First-principles data

Within r2SCAN+rVV10 on r2SCAN geometries, an extra Cu atom in amorphous La2Si2O7 (charge +1, mean over cells) (remark: not checked against measurements; a learned potential made the glass; a lower path may be missing) is found to have a barrier to diffuse 10 Å from its lowest-energy site of 1.63 eV.
Within HSE06 on r2SCAN geometries, rhodium interstitial in amorphous Al₂O₃ (net charge 0, mean of the cells) (remark: not checked against measurements; a learned potential made the glass) is found to have a barrier to diffuse 10 Å from its lowest-energy site of 2.42 eV.
Ru dissolved interstitially in low-k organosilicate glass (SiCOH) with two CH3 groups for every three Si (net charge +1, mean of the cells) was studied in PBEsol on r2SCAN geometries (remark: not checked against measurements; the glass is a bond-switching model), where its barrier to diffuse 10 Å from its lowest-energy site equals 0.65 eV.
an extra Zn atom in amorphous SiO2 with one OH group to six Si (charge 0, mean over cells) was studied in r²SCAN (remark: not checked against measurements; the glass is a bond-switching model; a lower path may be missing), where its barrier to diffuse 10 Å from its lowest-energy site equals 2.36 eV.